Computed values

compound  symmetry  system  functional  remark  surface energy [J/m²]
La6C2N(010) surface  C2/m  5.5 Å thin film  DFT-HSE06  doubtful: it includes the strain energy of another functional's geometry  0.87
Ta2Al(001) surface  I41/amd  6.5 Å thin film  DFT-PBEsol  -  2.27
CaCu4Zn4(101) surface  I4/m  15.1 Å thin film  PET-MAD-S 1.6 (machine-learned potential)  -  1.29
Fe3Pt  R-3m  (0001) surface, 5.2 Å film  DFT-r2SCAN  doubtful: it includes the strain energy of another functional's geometry  2.26
MgOsO4(010) surface  Cmmm  6.5 Å thin film  rev-vdW-DF2  doubtful: it includes the strain energy of another functional's geometry  0.81
SrRuSb2  P4/nmm  (100) surface, 4.4 Å film  r2SCAN+D3(BJ)-ATM  -  0.89
La3ZnN(11-20) surface  R-3c  3.5 Å thin film  DFT-HSE06  doubtful: it includes the strain energy of another functional's geometry  0.97
BaVF6(11-20) surface  R-3m  3.7 Å thin film  MACE-MPA-0+D3(BJ) (machine-learned potential)  -  0.38
TiNb2Mo3(110) surface  P4/mmm  9.0 Å thin film  DFT-PBEsol  -  2.63
V6WO12(11-20) surface  R-3  8.9 Å thin film  r2SCAN+rVV10  doubtful: it includes the strain energy of another functional's geometry  1.24
YPd2Si(100) surface  Pnma  7.3 Å thin film  DFT-r2SCAN  -  1.74
Ag4CuZn5(110) surface  P4/mmm  8.3 Å thin film  r2SCAN+SOC  doubtful: it includes the strain energy of another functional's geometry  1.07